Computed values

crystal	space group	case	theory	result	observed
ZrAuGa	F-43m, no. 216	-0.75% axial strain in the [001] direction	r²SCAN	density 9.693 g/cm³; mean distance to the nearest neighbour 2.711 Å; shortest distance from Au to its first shell of neighbours 2.711 Å; longest distance from Au to its first shell of neighbours 2.711 Å; mean transverse strain 0.277 %	-
Ta2W2Cu	I4/mmm, no. 139	-	r²SCAN	density 16.54 g/cm³; mean distance to the nearest neighbour 2.717 Å; lattice constant a 3.205 Å; lattice constant c 15.51 Å; mean distance from the Cu site to its 8 nearest neighbours 2.704 Å	-
BiSI	C2/m, no. 12	-	r2SCAN+D3(BJ)	density 6.452 g/cm³; mean distance to the nearest neighbour 2.814 Å; lattice constant a 12.67 Å; lattice constant b 4.134 Å; lattice constant c 8.891 Å; β of the conventional cell 125.6 °	BiSI (Pnma): density = 6.87 g/cm³ (298 K, X-ray)
Zr4GaN3	Pm-3m, no. 221	-	r²SCAN	density 7.005 g/cm³; mean distance to the nearest neighbour 2.417 Å; lattice constant a 4.834 Å; mean distance from the Ga site to its 6 nearest neighbours 2.417 Å	-
TaCuIrAl	Pmmm, no. 47	-	GGA-PBEsol	density 13.22 g/cm³; mean distance to the nearest neighbour 2.652 Å; lattice constant a 3.369 Å; lattice constant b 4.096 Å; lattice constant c 4.221 Å; mean distance from the Cu site to its 12 nearest neighbours 2.764 Å	-
ZrRuFeSi	F-43m, no. 216	-	r²SCAN	density 8.274 g/cm³; mean distance to the nearest neighbour 2.621 Å; lattice constant a 6.053 Å; mean distance from the Si site to its 8 nearest neighbours 2.621 Å	-
Si3N	P6322, no. 182	-	r²SCAN	density 3.339 g/cm³; mean distance to the nearest neighbour 2.133 Å; lattice constant a 5.294 Å; lattice constant c 4.027 Å; mean distance from the Si site to its 2 nearest neighbours 2.133 Å	-
Cu2CdGeTe4	I-42m	-	r²SCAN	density 5.958 g/cm³; mean distance to the nearest neighbour 2.614 Å; lattice constant a 6.182 Å; lattice constant c 12.00 Å; mean distance from the Cd site to its 4 nearest neighbours 2.840 Å	density = 6.05 g/cm³ (tetragonal), a = 6.14 Å (tetragonal, XRD)
Hf3STe3Se2	P1, no. 1	-	r2SCAN+D3(BJ)	density 7.287 g/cm³; mean distance to the nearest neighbour 2.676 Å; lattice constant a 6.651 Å; lattice constant b 6.652 Å; lattice constant c 7.549 Å; mean distance from Se to its 3 nearest neighbours 2.669 Å	-
Cs2RbWCl6	Fm-3m	-	r²SCAN	density 3.781 g/cm³; mean distance to the nearest neighbour 2.772 Å; lattice constant a 10.95 Å; mean distance from the Cl site to its first shell of neighbours 2.412 Å	-
CdHg2ZnS4	P3m1, no. 156	-	r²SCAN	density 6.066 g/cm³; mean distance to the nearest neighbour 2.471 Å; lattice constant a 4.073 Å; lattice constant c 13.47 Å; mean distance from the Cd site to its 4 nearest neighbours 2.530 Å	-
Li3AgCl4	R3m, no. 160	-	HSE	density 2.522 g/cm³; mean distance to the nearest neighbour 2.390 Å; lattice constant a 3.953 Å; lattice constant c 39.49 Å; mean distance from the Ag site to its 4 nearest neighbours 2.587 Å	-
ScHf3N2S2	P3m1, no. 156	-	r²SCAN	density 9.753 g/cm³; mean distance to the nearest neighbour 2.345 Å; lattice constant a 3.341 Å; lattice constant c 11.84 Å; mean distance from the N site to its 6 nearest neighbours 2.255 Å	-
W3Te5S	Cm	-	r2SCAN+rVV10	density 9.081 g/cm³; mean distance to the nearest neighbour 2.582 Å; lattice constant a 6.024 Å; lattice constant b 10.43 Å; lattice constant c 7.368 Å; β of the conventional cell 105.2 °	-
PtGaAgZn	P4mm, no. 99	-	r²SCAN	density 11.46 g/cm³; mean distance to the nearest neighbour 2.728 Å; lattice constant a 2.869 Å; lattice constant c 7.711 Å; mean distance from the Ga site to its 12 nearest neighbours 2.862 Å	-
Au5AgSi	P4/mmm, no. 123	-	r²SCAN	density 15.13 g/cm³; mean distance to the nearest neighbour 2.660 Å; lattice constant a 4.193 Å; lattice constant c 6.997 Å; mean distance from the Si site to its 8 nearest neighbours 2.553 Å	-
CuZn6	Fm-3m	-	r²SCAN	density 7.360 g/cm³; mean distance to the nearest neighbour 2.629 Å; lattice constant a 7.437 Å; mean distance from the Cu site to its 12 nearest neighbours 2.629 Å	-
MgSeO4	Cmcm, no. 63	-	r²SCAN	density 3.830 g/cm³; mean distance to the nearest neighbour 1.703 Å; lattice constant a 5.441 Å; lattice constant b 8.196 Å; lattice constant c 6.505 Å; mean distance from the Se site to its 4 nearest neighbours 1.644 Å	-
RuNiPt2	Fm-3m, no. 225	-	GGA-PBEsol	density 16.47 g/cm³; mean distance to the nearest neighbour 2.621 Å; lattice constant a 6.054 Å; mean distance from the Pt site to its 8 nearest neighbours 2.621 Å	-
LaCuZnAl2	I-4m2	-	r²SCAN	density 5.473 g/cm³; mean distance to the nearest neighbour 2.682 Å; lattice constant a 4.350 Å; lattice constant c 10.32 Å; mean distance from the Cu site to its 4 nearest neighbours 2.517 Å	-
NiInSn	Ima2, no. 46	-	r²SCAN	density 8.788 g/cm³; mean distance to the nearest neighbour 2.720 Å; mean distance from In to its 15 nearest neighbours 3.160 Å; mean distance from Sn to its 15 nearest neighbours 3.160 Å	-
Pt2CoNiCu2Al4	Cm, no. 8	-	r²SCAN	density 8.623 g/cm³; mean distance to the nearest neighbour 2.438 Å; lattice constant a 12.25 Å; lattice constant b 4.056 Å; lattice constant c 7.030 Å; β of the conventional cell 125.0 °	-
Al8PAs7	R3m, no. 160	-	r²SCAN	density 3.545 g/cm³; mean distance to the nearest neighbour 2.440 Å; lattice constant a 3.997 Å; lattice constant c 78.33 Å; mean distance from the Al site to its 4 nearest neighbours 2.448 Å	-
Cu2In3	P-3m1, no. 164	-	r²SCAN	density 8.135 g/cm³; mean distance to the nearest neighbour 2.717 Å; lattice constant a 4.500 Å; lattice constant c 5.488 Å; mean distance from the Cu site to its 11 nearest neighbours 2.858 Å	-
Zr6CoSe2	P-62m, no. 189	-	r²SCAN	density 7.287 g/cm³; mean distance to the nearest neighbour 2.738 Å; lattice constant a 7.496 Å; lattice constant c 3.579 Å; mean distance from the Zr site to its first shell of neighbours 3.057 Å	-
Ga2Te3	I41md, no. 109	-	r²SCAN	density 4.853 g/cm³; mean distance to the nearest neighbour 2.603 Å; lattice constant a 7.747 Å; lattice constant c 11.91 Å; mean distance from Te to its 2 nearest neighbours 2.633 Å	Ga2Te3 (sphalerite, F-43m): density = 5.75 g/cm³
LaYV2O8	I-4m2	-	r²SCAN	density 4.441 g/cm³; mean distance to the nearest neighbour 1.827 Å; lattice constant a 7.301 Å; lattice constant c 6.422 Å; mean distance from Y to its 8 nearest neighbours 2.406 Å; mean distance from La to its 8 nearest neighbours 2.476 Å	-
fluorite-type LaH2	-	biaxial ε∥ = +1%, (110) plane	r²SCAN	density 5.071 g/cm³; mean distance to the nearest neighbour 2.460 Å; shortest distance from La to its first shell of neighbours 2.460 Å; longest distance from La to its first shell of neighbours 2.471 Å; strain normal to the (110) plane -0.541 %	unstrained LaH2 (fcc, Fm-3m): density = 5.14 g/cm³
Ca2La2Al3GaSi4	Cm, no. 8	-	r²SCAN	density 3.802 g/cm³; mean distance to the nearest neighbour 2.677 Å; lattice constant a 19.31 Å; lattice constant b 4.182 Å; lattice constant c 7.246 Å; β of the conventional cell 112.0 °	-
VRuIrPt	Pmmm	-	GGA-PBEsol	density 16.36 g/cm³; mean distance to the nearest neighbour 2.669 Å; lattice constant a 3.752 Å; lattice constant b 3.797 Å; lattice constant c 3.842 Å; mean distance from the Ru site to its 12 nearest neighbours 2.685 Å	-
K5RbAu4BrCl	Imm2, no. 44	-	r²SCAN	density 5.340 g/cm³; mean distance to the nearest neighbour 3.371 Å; lattice constant a 5.547 Å; lattice constant b 5.568 Å; lattice constant c 23.84 Å; mean distance from Rb to its 8 nearest neighbours 3.459 Å	-
V4SiC2S	P-6m2, no. 187	-	r²SCAN	density 5.335 g/cm³; mean distance to the nearest neighbour 2.154 Å; lattice constant a 3.042 Å; lattice constant c 11.18 Å; mean distance from the V site to its 3 nearest neighbours 2.051 Å	-